First-principles data

DFT-PBEsol predicts that orthorhombic Y₂S₂Se [Immm, no. 71] (shear strain of +2.25% between the [010] and [100] directions) has a lowest zone-center optical phonon frequency (negative if imaginary) of 57.40 1/cm. DFT-PBEsol gives monoclinic Lu₂B₂O₄SeS [Cm, no. 8] an electron effective mass m* of 0.97 m_0. DFT-r2SCAN gives orthorhombic Ti₃C [Cmcm, no. 63] a density of electronic states g(E) within roughly 0.2 eV on either side of the Fermi level of 0.822 states/eV per atom. WC gives AuLaO2 [R-3m] a lowest zone-center optical phonon frequency (negative if imaginary) of 82.59 1/cm. DFT-PBEsol gives orthorhombic SrAg₂GeS₄ [I222, no. 23] a Debye temperature from elastic wave velocities of 231.7 K. DFT-r2SCAN predicts that tetragonal ordered Cd₀.₅Zn₀.₅S [P4̄m2, no. 115] (+0.8% [001] uniaxial strain) has an average lateral strain of -0.339 %. DFT-PBEsol gives hexagonal Ru₂Si [P6̄2m, no. 189] a volume per atom of 13.2 Å^3/atom. DFT-PBEsol gives hexagonal TiPtGe [P6₃mc, no. 186] a formation energy per atom of -0.82 eV atom⁻¹. rev-vdW-DF2 gives tetragonal CaFe₂Al₃ [P4/mmm, no. 123] (shear strain of +3.38% between the [110] and [001] directions) a magnetization M of 0.17 μ_B/atom. HSEsol+SOC predicts that Y3Zn2CdIn6 [C2/m] has a density of electronic states g(E) within roughly 0.4 eV on either side of the Fermi level of 0.285 states/eV per atom and an enthalpy of mixing ΔH_mix from the P4/mmm end members YZnIn₂ and YCdIn₂ of 2.848 meV atom⁻¹. DFT-HSE06 predicts that cubic LaSc₃S₄ [Pm3̄m, no. 221] ((001) biaxial strain, ε_∥ = +1.5%, ε_⊥ = 0) has a calculated energy gap of 0.00 eV. DFT-PBEsol predicts that orthorhombic GaAlPN [Pmm2, no. 25] has a volume per atom of 15.1 Å^3/atom. DFT-r2SCAN predicts that AlB3N4 [P-43m] (-1.5% uniaxial strain along [110]) has a volume per atom of 6.9 Å^3/atom. HISS predicts that Sc2CoIn [P4/mmm] (-0.5% biaxial strain in the (100) plane) has a calculated energy gap of 0.00 eV. HISS predicts that trigonal Mg₃Cd₃S₄Te₂ [P3m1, no. 156] has an electron effective mass m* of 0.22 m_0. DFT-PBEsol gives VRuCoSi3 [R3m] (at 3 GPa) a calculated energy gap of 0.00 eV.